Calculated properties

With r2SCAN meta-GGA, we obtain for MgNiAl4 (I4/mcm) (no spin) a calculated density of 3.22 g/cm³, a cohesive energy per atom of 3.62 eV/atom and a density of states at the Fermi energy of 0.341 per eV per atom.
With r2SCAN meta-GGA, we obtain for Mn2Cu (Fmmm) a calculated density of 7.16 g/cm³, a ΔE vs. competing phases of 105 meV atom⁻¹, a cohesive energy per atom of 3.46 eV/atom and a density of states at the Fermi energy of 0.48 per eV per atom.
With r2SCAN+rVV10, we obtain for BiAl3Te3 (C2221) a calculated density of 5.01 g/cm³, a ΔE vs. competing phases of 18 meV atom⁻¹ and a cohesive energy per atom of 3.40 eV/atom.
Calculations on Ir2VO6 (P42/mnm) with r2SCAN meta-GGA yield a calculated density of 9.46 g/cm³, a ΔE vs. competing phases of 16 meV atom⁻¹ and a cohesive energy per atom of 5.50 eV/atom.
With r2SCAN+rVV10, we obtain for Ag2InAs (F-43m) a calculated density of 8.62 g/cm³, a ΔE vs. competing phases of 340 meV atom⁻¹, a cohesive energy per atom of 2.85 eV/atom and a density of states at the Fermi energy of 0.16 per eV per atom.
With r2SCAN+U, we obtain for Sr3Co2O6 (Ccce) a calculated density of 5.25 g/cm³ and a ΔE vs. competing phases of -6 meV atom⁻¹.
Calculations on Sn2CdBeAs4 (I-42m, no. 121) with r2SCAN+rVV10 yield a calculated density of 5.53 g/cm³, a ΔE vs. competing phases of 10 meV atom⁻¹ and a cohesive energy per atom of 3.26 eV/atom.
With r2SCAN meta-GGA, we obtain for CrGa2 (P4/mmm) a calculated density of 6.60 g/cm³, a cohesive energy per atom of 3.11 eV/atom and a density of states at the Fermi energy of 0.408 per eV per atom.
Calculations on Ni4MoP (Cmcm, no. 63) with r2SCAN meta-GGA yield a calculated density of 8.78 g/cm³, a ΔE vs. competing phases of 78 meV atom⁻¹, a cohesive energy per atom of 4.84 eV/atom and a density of states at the Fermi energy of 0.99 per eV per atom.
With r2SCAN+U, we obtain for Fe23O32 (C2/m) a calculated density of 5.02 g/cm³ and a ΔE vs. competing phases of 13 meV atom⁻¹.
Calculations on Li2AgF6 (C2/m) with r2SCAN meta-GGA yield a calculated density of 4.10 g/cm³, a ΔE vs. competing phases of 17 meV atom⁻¹ and a cohesive energy per atom of 3.22 eV/atom.
With r2SCAN meta-GGA, we obtain for Mo2YN3 (Cmmm, no. 65) a calculated density of 7.05 g/cm³, a cohesive energy per atom of 5.76 eV/atom and a density of states at the Fermi energy of 0.476 per eV per atom.